{"compound": "monoclinic Rh6ScC2S2", "space_group": "Pm", "system": "in the ScRh6C2Se2 lattice", "method": "DFT (PBEsol)", "avg. NN distance rNN [Å]": 2.113, "mean distance between the S site and its first-shell neighbors [Å]": 2.333}
{"compound": "orthorhombic ordered Zr0.125Hf0.875Si", "space_group": "Pmmm", "system": "in the ZrTi7Si8 lattice", "method": "r2SCAN meta-GGA", "avg. NN distance rNN [Å]": 2.653, "⟨d⟩ from the Hf site to its 12 NNs [Å]": 2.768}
{"compound": "NbWCN", "space_group": "Pmm2", "system": "+1.5% shear strain between [001] and [010]", "method": "DFT (PBE)", "avg. NN distance rNN [Å]": 2.195, "shortest Nb nearest-neighbour distance [Å]": 2.241, "distance from niobium to the furthest atom in its first coordination sphere [Å]": 2.260}
{"compound": "monoclinic MoWTa2S8", "space_group": "Cm", "system": "(001) in-plane biaxial strain of +2.4%, no out-of-plane cell relaxation", "method": "r2SCAN+D3(BJ)", "avg. NN distance rNN [Å]": 2.429, "shortest W nearest-neighbour distance [Å]": 2.411, "distance from tungsten to the furthest atom in its first coordination sphere [Å]": 2.437}
{"compound": "Tl3SbS3", "space_group": "R3m", "system": "+6.75% shear strain between [0001] and [1-100]", "method": "DFT (PBEsol)", "avg. NN distance rNN [Å]": 2.677, "shortest S nearest-neighbour distance [Å]": 2.454, "distance from sulfur to the furthest atom in its first coordination sphere [Å]": 2.458}
{"compound": "monoclinic TiHf2S3Se3", "space_group": "Cm", "system": "(001) in-plane biaxial strain of +1.5%, no out-of-plane cell relaxation", "method": "r2SCAN+D3(BJ)", "avg. NN distance rNN [Å]": 2.534, "shortest Hf nearest-neighbour distance [Å]": 2.535, "distance from hafnium to the furthest atom in its first coordination sphere [Å]": 2.668}
{"compound": "trigonal MoWSe2Te2", "space_group": "P3m1", "system": "(0001) in-plane biaxial strain of +2.25%, no out-of-plane cell relaxation", "method": "rVV10", "avg. NN distance rNN [Å]": 2.676, "shortest Mo nearest-neighbour distance [Å]": 2.618, "distance from molybdenum to the furthest atom in its first coordination sphere [Å]": 2.758}
{"compound": "ordered MoS1.5Te0.5", "system": "freestanding sheet, both in-plane lattice constants changed by -1.5%", "method": "r2SCAN meta-GGA", "avg. NN distance rNN [Å]": 2.442, "height difference Δz between the highest and lowest atoms [Å]": 4.035, "shortest Mo nearest-neighbour distance [Å]": 2.384, "distance from molybdenum to the furthest atom in its first coordination sphere [Å]": 2.713}
{"compound": "MgGeTe3", "space_group": "Pm", "system": "+2.4% biaxial strain in the (001) plane, other dimensions held", "method": "rev-vdW-DF2", "avg. NN distance rNN [Å]": 2.831, "shortest Te nearest-neighbour distance [Å]": 2.782, "distance from tellurium to the furthest atom in its first coordination sphere [Å]": 3.249}
{"compound": "orthorhombic SnCo2O4", "space_group": "Imma", "system": "in the Co2RuO4 lattice", "method": "DFT (PBE)", "avg. NN distance rNN [Å]": 1.923, "⟨d⟩ from the Sn site to its 6 NNs [Å]": 2.033}
{"compound": "orthorhombic HfSiO4", "space_group": "Pmma", "system": "in the GeSiO4 lattice", "method": "DFT (PBE)", "avg. NN distance rNN [Å]": 1.630, "⟨d⟩ from the Hf site to its 4 NNs [Å]": 1.817}
{"compound": "orthorhombic Nb2Pd3Se8", "space_group": "Pbam", "system": "(010) in-plane biaxial strain of -3.6%, no out-of-plane cell relaxation", "method": "DFT (PBE)", "avg. NN distance rNN [Å]": 2.488, "shortest Se nearest-neighbour distance [Å]": 2.453, "distance from selenium to the furthest atom in its first coordination sphere [Å]": 2.623}